Calculated properties

In₆Ga₂Se₅S₃, ultrathin sheet | MACE-MPA-0 (machine-learned potential) | E_f: -0.55 eV per atom
rhombohedral TiTaCN [R3m] | DFT (LDA) | mean density of states in a window of roughly ±0.4 eV centred on E_F: 0.335 states/eV per atom
orthorhombic TiIrO₄ [Cmmm] | MACE-MPA-0 (machine-learned potential) | B_0: 207 GPa
InGaAlP3 [Imm2], (010) surface, 7.9 Å film | PET-OMat-S (machine-learned potential) | surface energy: 0.72 J/m²
HfTe2 [P-3m1], sheet, 2 layers | DFT (r2SCAN) | mean density of states in a window of roughly ±0.2 eV centred on E_F: 0.213 states/eV per atom
TaMo3S6Se2 [Pm], neutral S vacancy (site 5 of 6), 24-atom cell, from the pure elements | r2SCAN+D3(BJ)-ATM+SOC (remark: doubtful: it includes the strain energy of another functional's geometry) | energy of formation: 3.49 eV
CsRbNi2Cl6 [P-6m2] | rSCAN | largest on-site spin moment: 1.568 μ_B
In3Ga3P2As4 [P2], Si substituting for P, 1 in 4 | DFT (PBE) | unit cell dimension a: 5.870 Å | unit-cell parameter b: 5.939 Å | unit cell dimension c: 9.292 Å | ⟨d⟩ from the doped site to its 4 NNs: 2.508 Å | per-atom volume change ΔV/V_0: 0.434 %
trigonal Nb₄CP₃ [P3m1], neutral Nb vacancy (site 6 of 8), 48-atom cell, from the pure elements | DFT (r2SCAN) | energy of formation: 1.42 eV
PtTe, film with its surfaces parallel to the (101̄0) planes, about 7 Å thick, with S for the outermost Te | DFT (PBEsol) | mean NN distance: 2.639 Å | vertical distance between the top and bottom atoms: 4.877 Å | substituent–host NN distance in the slab: 2.620 Å
orthorhombic TaW₂ [Fmmm], (001) surface, 20.2 Å film | DFT (PBE) | mean density of states in a window of roughly ±0.2 eV centred on E_F: 0.545 states/eV per atom
Co9Pd5 [P3m1] | MACE-MPA-0 (machine-learned potential) | G_VRH: 77.07 GPa | Hill Young's modulus E_H: 202.4 GPa | C11: 299.1 GPa | C12: 141.9 GPa | C13: 102.8 GPa | C33: 332.4 GPa